Computed values

amorphous SiO2 with 4.1 OH per nm², reaction O-[C8H11O2Si]* + Ru(EtCp)2 → O-Ru(EtCp)* + [C8H11O2Si]EtCp (Ru(EtCp)2 = bis(ethylcyclopentadienyl)ruthenium) at a full inhibitor layer of trimethoxy(phenyl)silane (bound by SiPh(OMe)3 + H* → SiC8H11O2* + CH4O; 2.1 per nm²), 1.45 nm² cell | ωB97M-V//r²SCAN+rVV10 (remark: not checked against measurements; one patch of a glass that a learned potential made; the separated products may be too high; the slab has a lower form) | reaction energy (from the separated reactants to the separated products) 3.78 eV
CH₂CH₂CHC(ads) → CHCH₂CHC(ads) + H(ads) on the Ir(211) surface | RPBE//rev-vdW-DF2 (remark: not checked against measurements) | reaction energy (each species adsorbed separately) -0.23 eV
disordered RuO₂ layer on Ru(0001), with 3.8 OH per nm² (a model of ruthenium's native oxide), reaction O-H* + HfCl4 → O-HfCl3* + HCl, 1.57 nm² supercell | rev-vdW-DF2//r²SCAN+rVV10 (remark: not checked against measurements; its electronic state is in doubt; one patch of a glass that a learned potential made) | reaction energy (from the separated reactants to the adsorbed products) -0.67 eV | reaction energy (from the separated reactants to the separated products) -0.30 eV | desorption energy of the gaseous product 0.37 eV
elementary step Al(CH₂CHCH₂)(C₂H₅)* → Al(CH₂CHCH₂)* + C₂H₅* on IrAl(110) with mixed Al/Ir termination | r²SCAN+rVV10//rev-vdW-DF2 (remark: this method puts whole depositions too far uphill) | reaction energy (each species adsorbed separately) 0.42 eV
reaction Hf(N(CH3)2)3N* → Hf(N(CH3)2)2N* + N(CH3)2* on Hf/N-terminated HfN(100) | r²SCAN+rVV10//rev-vdW-DF2 (remark: this method puts whole depositions too far uphill; the program warned about an electronic state) | reaction energy (each species adsorbed separately) 0.19 eV
otherwise clean silicon(001)-2×1 with one carbon atom in the nearest like top site not bonded to the site, reaction SiH2* → SiH* + H* (decomposition of an adsorbed fragment; the group's H moves to a surface Si atom that is two bonds from its site) bridging the two atoms of one dimer (Si and Si), 2.36 nm² surface cell | HSE06-D3(BJ)//r²SCAN+rVV10 (remark: not checked against measurements; the path was followed in a higher electronic state) | reaction energy 0.13 eV
CH₂NH* → CH₂* + NH* step on the Ni/Si-terminated NiSi(010) slab (bulk axes ordered b < a < c) | optB88-vdW//rev-vdW-DF2 (remark: not checked against measurements) | reaction energy (each species adsorbed separately) -0.58 eV
F-covered Al(111) (0.9 F atoms per nm² on the terrace), etch step *AlF + *F → AlF2(g) (the Al is an adatom, and takes F from the terrace), 1.10 nm² surface cell | rev-vdW-DF2//r²SCAN+rVV10 (remark: not checked against measurements; the initial surface has a lower form) | reaction energy (to the adsorbed products, before desorption) -0.65 eV
hydrogenated amorphous silicon carbonitride (SiCN:H) with 39% H (modelled as Si36N22C28H54), reaction Si-H + H2 → Si-H + H2 of one molecule with one Si-H bond, at one 1.48 Å bond picked as typical, with the attacked Si bonded to 1 H, 1 N and 2 C, and the leaving H to 1 Si | rev-vdW-DF2 on r²SCAN+rVV10 geometries (remark: the same calculation in r2SCAN+rVV10 missed its lab check on reaction energies; the glass is a bond-switching model; an exchange, so it measures only a rearrangement of the glass) | reaction energy (from the free gas and the empty glass, with the by-product removed to the gas, negative if favourable) 0.00 eV
the reaction Ta(NH)Cl2* → TaNCl2* + H* on N-terminated ε-TaN(10-11) | rev-vdW-DF2 (remark: this method puts whole depositions too far uphill) | reaction energy (each species adsorbed separately) -0.71 eV
CHCHC(a) → C₂H₂(a) + C(a) on the platinum (111) surface | optB88-vdW//rev-vdW-DF2 (remark: not checked against measurements) | reaction energy (each species adsorbed separately) -0.08 eV
NCCN(ads) → CCN(ads) + N(ads) on the Rh(211) surface | optB88-vdW//rev-vdW-DF2 (remark: not checked against measurements) | reaction energy (each species adsorbed separately) -0.80 eV
hydroxylated α-Al2O3(0001), with 15.3 bridging OH per nm², reaction O-H* + O-HfCl3* → (O)2HfCl2* + HCl (later ligand exchange; following O-H* + HfCl4 → O-HfCl3* + HCl; the grafted Hf is bonded to one O and two OH of the surface), 1.37 nm² cell | ωB97M-V//r²SCAN+rVV10 (remark: not checked against measurements) | reaction energy (to the separated products) 2.20 eV | reaction energy (to the separated products, at the best site found) 1.84 eV | reaction energy (to the adsorbed products, before desorption) 1.69 eV | desorption energy of the gaseous product 0.51 eV
the reaction SiCl2CH3* → CH3* + SiCl2* on Si-terminated CoSi2(111) | optB88-vdW//rev-vdW-DF2 (remark: not checked against measurements) | reaction energy (each species adsorbed separately) 0.18 eV
NiO(Me-amd)* → Ni(Me-amd)* + O* on Ni(111), Me-amd: N,N'-dimethylacetamidinate | r²SCAN+rVV10//rev-vdW-DF2 (remark: this method puts whole depositions too far uphill) | reaction energy (each species adsorbed separately) 0.29 eV
Ti(N(CH₃)₂)2Cl₂* + Al(C₂H₅)₂* → Ti(N(CH₃)₂)2Cl* + Al(C₂H₅)₂Cl* on the Al-terminated Al₃Ti(110) surface | rev-vdW-DF2 (remark: this method puts whole depositions too far uphill) | reaction energy (each species adsorbed separately) 0.14 eV